First-principles data

r²SCAN predicts that a Ga atom (neighbours O at 1.83, 1.85, 1.90, 1.99 and 2.08 Å; nearest metal Ga at 2.69 Å; 4.86 Å from the defect) at an O vacancy holding one H (charge 0; as H on metal; the missing O was bonded to 3 Ga; nearest metals Ga at 1.9 Å, Ga at 2.1 Å, Ga at 2.1 Å, Ga at 3.1 Å and Ga at 3.6 Å) in amorphous Ga2O3 (remark: a learned potential made the glass; this form is never the stable one in HSE06) has an atomic s spin population ρs in the PAW sphere of 0.007 electrons, a p-electron spin moment of the atom within its PAW sphere of 0.005 electrons and a net spin of d character in the atom's projector augmented-wave sphere of 0.001 electrons.
PBE0-D3(BJ) on r2SCAN+rVV10 geometries gives the reaction Al-O + HCl → Al-Cl + H-O of one molecule with one Al-O bond in a-Zr2Al2O7 (at one 1.78 Å bond picked for a low transition state, with the attacked Al bonded to 4 O, and the leaving O to 1 Al and 2 Zr at angles of 93° and 104° to the bond) (remark: a learned potential made the glass) a calculated electronic gap of the cell at k = 0 before the gas molecule enters of 5.81 eV.
HSE06 on r2SCAN geometries predicts that an O atom (bonded to 2 In and 1 Ga; 2.74 Å from the defect) at an O vacancy holding two H (charge 0; as two H on metals; the missing O was bonded to 3 In and 1 Zn; nearest metals In at 2.0 Å, Zn at 2.1 Å, In at 2.2 Å, In at 2.3 Å and Zn at 3.6 Å) in amorphous phase of In-Ga-Zn-O with 2:1:2 cation stoichiometry (remark: such values missed their lab check; a learned potential made the glass) has a C_Q (e²qQ/h) of ¹⁷O of 3.66 MHz.
RPBE//r2SCAN+rVV10 predicts that the removal of one surface atom as GaBr3(g) on initially clean amorphous InGaZnO4 after adsorption of 7.7 HBr/nm² (1.16 nm² cell) (remark: not checked against measurements; a rebuilt layer, which a real surface needn't reach; an upper bound; one patch of a glass that a learned potential made) has an energy required for removal at the least strongly held site found, any ligands being taken from the surface of 1.85 eV.